DFT results

According to DD-PBE0, amorphous indium zinc oxide (1:3 In:Zn) with one O replaced by N (remark: a learned potential made the glass; not checked against measurements, and a related check on crystals missed; the sites that gave a value needn't be typical) has a standard deviation over sites of the reaction energy of filling the O vacancy (from ½N2, charge 0 when empty and -1 when filled, Fermi level at the conduction band minimum) of 0.58 eV and a standard deviation over sites of the reaction energy of filling the O vacancy (from ½N2, charge +2 when empty and -1 when filled, Fermi level at the conduction band minimum) of 0.77 eV. According to HSE06, amorphous indium gallium oxide (1:1 In:Ga) with one O replaced by Cl (remark: a learned potential made the glass; not checked against measurements) has a standard deviation over sites of the reaction energy of filling the O vacancy (from ½Cl2, charge +2 when empty and +1 when filled, Fermi level at the conduction band minimum) of 0.70 eV. At the HSE06 (relaxed in HSE06) level, Cl_O in a-InGaZnO4 (remark: a learned potential made the glass; not checked against measurements) shows a standard deviation over sites of the reaction energy of filling the O vacancy (from ½Cl2, charge 0 when empty and +1 when filled, Fermi level at the conduction band minimum) of 0.56 eV and a standard deviation over sites of the reaction energy of filling the O vacancy (from ½Cl2, charge +2 when empty and +1 when filled, Fermi level at the conduction band minimum) of 0.55 eV. At the HSE06 (relaxed in HSE06) level, amorphous indium zinc oxide (1:2 In:Zn) with one O replaced by F (remark: a learned potential made the glass; not checked against measurements; the sites that gave a value needn't be typical) shows a standard deviation over sites of the reaction energy of filling the O vacancy (from ½F2, charge 0 when empty and +1 when filled, Fermi level at the conduction band minimum) of 0.42 eV. At the r2SCAN level, the N_O defect in a-In-Ga-Zn-O with a cation ratio of In:Ga:Zn = 5:1:3 (remark: a learned potential made the glass; not checked against measurements, and a related check on crystals missed; the sites that gave a value needn't be typical) shows a standard deviation over sites of the reaction energy of filling the O vacancy (from ½N2, charge 0 when empty and -1 when filled, Fermi level at the conduction band minimum) of 0.84 eV and a standard deviation over sites of the reaction energy of filling the O vacancy (from ½N2, charge +2 when empty and -1 when filled, Fermi level at the conduction band minimum) of 0.91 eV. According to HSE06, amorphous indium zinc oxide (2:1 In:Zn) with one O replaced by N (remark: a learned potential made the glass; not checked against measurements, and a related check on crystals missed; the sites that gave a value needn't be typical) has a standard deviation over sites of the reaction energy of filling the O vacancy (from ½N2, charge 0 when empty and -1 when filled, Fermi level at the conduction band minimum) of 0.60 eV. According to HSE06 (relaxed in HSE06), the F_O defect in a-In-Ga-Zn-O with a cation ratio of In:Ga:Zn = 1:1:4 (remark: a learned potential made the glass; not checked against measurements; the sites that gave a value needn't be typical) has a standard deviation over sites of the reaction energy of filling the O vacancy (from ½F2, charge 0 when empty and +1 when filled, Fermi level at the conduction band minimum) of 0.30 eV and a standard deviation over sites of the reaction energy of filling the O vacancy (from ½F2, charge +2 when empty and +1 when filled, Fermi level at the conduction band minimum) of 0.17 eV. At the HISS level, amorphous indium gallium oxide (2:1 In:Ga) with one O replaced by Cl (remark: a learned potential made the glass; not checked against measurements; only 4 of 8 sites gave a value; the sites that gave a value needn't be typical) shows a standard deviation over sites of the reaction energy of filling the O vacancy (from ½Cl2, charge 0 when empty and +1 when filled, Fermi level at the conduction band minimum) of 0.66 eV and a standard deviation over sites of the reaction energy of filling the O vacancy (from ½Cl2, charge +2 when empty and +1 when filled, Fermi level at the conduction band minimum) of 0.38 eV.